{"compound": "BaFeTeO₆ (11-20) surface", "space_group": "P312", "system": "5.1 Å thick", "method": "HLE16", "magnetic moment per atom [μB/atom]": 0.44}
{"compound": "Cs2K2NiO4", "space_group": "Cm", "method": "r²SCAN", "magnetic moment per atom [μB/atom]": 0.22}
{"compound": "CeCuOTe (1 0 0) surface", "space_group": "P4/nmm", "system": "4.0 Å thick", "method": "GGA-PBEsol", "magnetic moment per atom [μB/atom]": 0.25}
{"compound": "Mn2AlSi", "space_group": "P4/mmm", "method": "r2SCAN+rVV10", "magnetic moment per atom [μB/atom]": 0.68}
{"compound": "CoPd (0001) surface", "space_group": "R-3m", "system": "8.4 Å thick", "method": "HSE06", "remark": "doubtful: the cells may be in different spin or electronic states, so their differences needn't come from the stated change", "magnetic moment per atom [μB/atom]": 1.19}
{"compound": "MgRuO4", "system": "(001) film, about 10 Å thick (on the ordered crystal's own axes), with S for the outermost O", "method": "r²SCAN", "magnetic moment per atom [μB/atom]": 0.33}
{"compound": "Pu₂Pd₂In (1 0 1) surface", "space_group": "P4/mbm", "system": "6.9 Å thick", "method": "SOGGA", "remark": "not the ground state", "magnetic moment per atom [μB/atom]": 2.25}
{"compound": "L12 FePd3", "space_group": "Pm-3m", "system": "(311) surface, 3.5 Å film", "method": "HSE03", "remark": "doubtful: the cells may be in different spin or electronic states, so their differences needn't come from the stated change", "magnetic moment per atom [μB/atom]": 1.11}
{"compound": "MoInO₄ (0 0 1) surface", "space_group": "P2₁/c", "system": "7.3 Å thick", "method": "r²SCAN", "magnetic moment per atom [μB/atom]": 0.00}
{"compound": "CePtZn (0 0 1) surface", "space_group": "Pnma", "system": "4.0 Å thick", "method": "GGA-PBEsol", "magnetic moment per atom [μB/atom]": 0.34}
{"compound": "ScFeC₂ (1 0 0) surface", "space_group": "P4/nmm", "system": "6.6 Å thick", "method": "PBEsol+SOC", "magnetic moment per atom [μB/atom]": 0.47}
{"compound": "CoPtF₆", "space_group": "R-3", "method": "HSE06", "magnetic moment per atom [μB/atom]": 0.38}